Formula, Symmetry, Case, Method, Remark, Result
"hydroxylated wurtzite ZnO(0001), with 5.6 bridging OH per nm²", -, "surface O atom (bonded to 3 Zn, and to Ga of the adsorbate; 0.1 Å above the adsorbate-free surface's top heavy atom) beside the adsorbed product of the step O-H* + O-GaMe2* → (O)2GaMe* + CH4 (earlier: GaMe3 binds at O-H and loses Me as CH4), coverage 0.92 per nm²", r²SCAN ΔSCF on r²SCAN+rVV10 geometries, "its lab check passed, but had no case like this; the slab has an unscreened polarization field; the slab's own field lowers the top's lines by roughly 0.2 eV against the substrate's; the product may have lower forms", "core-level O 1s binding energy (from the vacuum level of the adsorbate-free surface, calibrated to one measured line) 532.35 eV; core-level O 1s binding-energy shift (relative to the substrate's own line) -0.93 eV; initial-state part of the O 1s shift (relative to the substrate's own line) -0.97 eV"
low-density non-crystalline InGaZnO₄ (mass density 5.24 g/cm³), -, "O atom (neighbours Ga at 1.91 Å (which has 4 O), Zn at 2.08 Å (5 O), In at 2.16 Å (6 O), In at 2.16 Å (5 O)), non-defective cell, melt-quench realization 6, spectrum broadened by 1 eV, photon energies calibrated using the experimental ZnO peak", LAK with a full core hole on r²SCAN geometries, such values missed their lab check; a learned potential made the glass, onset of the O K-edge absorption (where the cross-section reaches 0.25 Mb) 532.02 eV; centroid of the O K-edge absorption (over 528 to 548 eV) 538.76 eV; peak energy of the O K-edge absorption (1st of 4 peaks) 533.5 eV; peak energy of the O K-edge absorption (2nd of 4 peaks) 535.7 eV; peak energy of the O K-edge absorption (3rd of 4 peaks) 538.4 eV; peak energy of the O K-edge absorption (4th of 4 peaks) 545.7 eV
hydroxylated α-Al₂O₃(0001) (15.3 bridging OH/nm²), -, "band of the Al-O stretch of OH bonded to two Al and Hf (the higher in wavenumber of 2 such; one mode per cell) at the reacting site after the step O-H* + O-HfCl3* → (O)2HfCl2* + HCl (earlier: HfCl4 binds at O-H and loses Cl as HCl), 1.4 nm² supercell", PBEsol, "not checked against measurements; the product may have lower forms; less sure, as it couples to atoms that were held; rough, from few k-points", "infrared intensity (per cell, summed over both in-plane directions) 82 km/mol"
amorphous In-Zn oxide (In:Zn = 1:2), -, "O atom (bonded to 1 In and 3 Zn; 3.94 Å from the defect) at interstitial H (charge -1; as H on metal; nearest metals In at 1.8 Å, Zn at 1.9 Å, Zn at 2.1 Å, In at 2.9 Å and In at 2.9 Å)", LAK on r²SCAN geometries, such values missed their lab check; a learned potential made the glass; usually not the lowest form at this charge, quadrupole coupling C_Q of ¹⁷O 1.68 MHz
"Ni on C(111) diamond fully capped with H (one per top C atom), single-adatom limit", -, -, rev-vdW-DF2, the same calculation in r2SCAN+rVV10 missed its lab check on barriers; it has partly or wholly broken a bond of the surface, hopping diffusion barrier in the easiest direction 0.922 eV
ferroelectric orthorhombic HfO₂, -, "defect pair of substitutional Si on the Hf site and substitutional Mg on the Hf site (SiHf–MgHf), charge -3, C1 symmetry, local vibrational mode: the highest of 2, mainly a stretch of O-Si", r2SCAN, -, share of the mode's kinetic energy (on an O 1.67 Å from the defect's Si) 0.63; share of the mode's kinetic energy (on the defect's Si) 0.19
reaction Zr(CH₃)Cl₃* + H* → ZrCl₃* + CH₄* on Al-terminated D023-ZrAl₃(110), -, -, RPBE//rev-vdW-DF2, this method puts whole depositions too far uphill, reaction energy (each species adsorbed separately) -0.03 eV
conversion of aqueous [Mn(CH₂N₅)(H₂O)₅]⁺ and CH₂N₅⁻ into dissolved [Mn(CH₂N₅)₂(H₂O)₄] plus H₂O, -, "ligand, in any protonation state: 5-aminotetrazolate", LC-ωPBE-D3(BJ)/SMD//B3LYP-D4 with no outer waters, the same calculation in ωB97M-V/SMD missed its lab check; the method's mean absolute error on like measurements is 10.4 log units, log10 of the binding constant at 25 °C 4.4
lone Mo adatom on a coherently strained 2 ML Mo overlayer on Ru(0001), -, -, PBEsol, "not checked against measurements; the adatom is partly embedded, or the surface buckles under it; probably depends on the cell's size; the added element's arrangement is assumed", hopping diffusion barrier in the easiest direction 0.352 eV
"amorphous multicomponent oxide with In, Ga and Zn cations in a mole ratio of 4:1:1", -, "O atom (bonded to 3 In at 2.01 to 2.29 Å), defect-free, melt-quenched sample 7", HSE06 on r²SCAN geometries, such values missed their lab check; a learned potential made the glass, quadrupole coupling C_Q of ¹⁷O 5.65 MHz
NbSi2, P6222, "dissolved Ni, rich limits set by the pure elements or spontaneous vacancies, ignoring other compounds", RPBE on r²SCAN geometries, not checked against measurements, "equilibrium activation energy of diffusion as an interstitial, from its most stable site (Nb-rich) 2.94 eV; equilibrium activation energy of diffusion as an interstitial, from its most stable site (Si-rich) 2.31 eV"
normal spinel MgAl₂O₄, -, Pd interstitial (Pdᵢ), r²SCAN with HSE06 band edges, a lower state may be missing, zero phonon line (hole capture at charge 0) 4.03 eV; relaxation energy (hole capture at charge 0) 1.38 eV; mean phonon energy (hole capture at charge 0) 65 meV; classical barrier to nonradiative capture (hole capture at charge 0) 1.27 eV; emission width at 300 K (hole capture at charge 0) 0.76 eV
"antipolar orthorhombic (Pbca) HfO₂ doped with 6.25 cat.% Mg, charge-compensated by oxygen vacancies on 3.12% of the O sites", -, "ε_xx = ε_yy = 0% referred to the polar phase's (111) plane, this phase's own lowest-energy orientation, one SQS realization, Hf₃₀Mg₂O₆₂", r²SCAN+rVV10, not checked against measurements, energy relative to the polar Pca21 film -11.5 meV per formula unit
W, Im-3m, "ordered alloy formed by replacing 1 out of every 16 W atoms with Pd, W₁₅Pd (Pm-3m), neutral cell, [100] uniaxial tension with lateral and shear stresses relaxed", r2SCAN, -, true tensile stress (at 1% tensile strain) 3.48 GPa; true tensile stress (at 2.5% tensile strain) 8.23 GPa; true tensile stress (at 5% tensile strain) 15.0 GPa; true tensile stress (at 7.5% tensile strain) 20.0 GPa; true tensile stress (at 10% tensile strain) 22.7 GPa; true tensile stress (at 12.5% tensile strain) 24.1 GPa
amorphous Ga-Zn-O with Ga:Zn = 1:2, -, "Ga atom (bonded to 4 O; 3.35 Å from the defect) at interstitial H (charge -1; as H on metal; nearest metals Zn at 1.7 Å, Ga at 1.7 Å, Ga at 2.7 Å, Zn at 2.8 Å and Zn at 3.1 Å)", LAK on r²SCAN geometries, such values missed their lab check; a learned potential made the glass; usually not the lowest form at this charge, quadrupole coupling C_Q of ⁷¹Ga -16.0 MHz
α-quartz SiO₂(0001) (9.7 geminal silanols nm⁻²), -, "band of the bend of OH bonded to Hf and Si (one mode per cell) at the reacting site after the step O-H* + HfCl4 → O-HfCl3* + HCl, 1.4 nm² supercell", PBEsol, "not checked against measurements; the product may have lower forms; rough, from few k-points", "infrared intensity (per cell, summed over both in-plane directions) 89 km/mol"
single adsorbed titanium atom on (111)-oriented platinum strained 3% in biaxial tension, -, -, PBEsol, not checked against measurements, hopping diffusion barrier in the easiest direction 0.389 eV; barrier for exchange with a surface atom 0.852 eV
Pt at an Pd site in a-Pd₈₀Si₂₀, -, site average, r2SCAN, not checked against measurements; a learned potential made the glass; sites were chosen for an easy hop of the host's atom, binding energy to a neighbouring Pd vacancy (positive if they attract) -0.04 eV; barrier to hop into a neighbouring Pd vacancy 0.36 eV
cubic La₂O₃, -, substitutional N on the O site (NO), DD-RSH-CAM, this method missed its lab check on levels, zero phonon line (hole capture at charge -1) 3.31 eV; relaxation energy (hole capture at charge -1) 1.06 eV; mean phonon energy (hole capture at charge -1) 46 meV; lower bound on the Huang Rhys factor (hole capture at charge -1) 23.1; classical barrier to nonradiative capture (hole capture at charge -1) 1.19 eV; emission peak if radiative (hole capture at charge -1) 2.25 eV
Si-Si bond oxidation by H₂O₂ in water (silicon cluster model Si(SiH₃)F₂-SiH₃), -, "6 additional explicit water molecules, 1 M etchant, stepwise oxidation", B3LYP-D4/C-PCM, this method missed its lab check, Gibbs energy rise at 25 °C (between the two points that set ωB97M-V's barrier) 51.2 kJ/mol
IrSi, Pnma, "Mo solute, Δμ_i ≤ 0 and vacancy E_f ≥ 0 as the only bounds on the rich limits, no limits from other compounds", RPBE on r²SCAN geometries, the same calculation in r2SCAN missed its lab check; this route is in doubt, "equilibrium activation energy of diffusion by Ir vacancies, from its most stable site (Ir-rich) 4.44 eV; equilibrium activation energy of diffusion by Ir vacancies, from its most stable site (Si-rich) 2.78 eV"
perovskite-type BaTiO₃ containing 4 K on Ba sites and 4 Nb on Ti sites per 8 formula units, -, "one SQS supercell, zero stress, Cc symmetry, a_pc ≤ b_pc ≤ c_pc", PBEsol on r²SCAN+rVV10 geometries, not checked against measurements, mean Born effective charge of Ti along a 6.37 e; mean Born effective charge of Ti along b 6.25 e; mean Born effective charge of Ti along c 6.25 e; mean Born effective charge of Nb along a 8.17 e; mean Born effective charge of Nb along b 8.17 e; mean Born effective charge of Nb along c 8.17 e
one Ca atom on free-standing monolayer 1T-HfS2 with one S vacancy in the upper face, -, -, HSE06+rVV10 on r²SCAN+rVV10 geometries, the same calculation in r2SCAN+rVV10 missed its lab check, energy relative to the free atom (at the transition state for passing through) -0.01 eV; energy relative to an adatom on the pristine sheet (at the transition state for passing through) 3.23 eV
cubic Y2O3, Ia-3, "Al on Y's site next to N on O's site, charge -1, C1 symmetry, local vibrational mode: the only one found about its light atoms", HSE06 at r²SCAN's lattice, "its lab check passed, but had no case like this; may lie within the host's longitudinal optical band", harmonic wavenumber 650 cm-1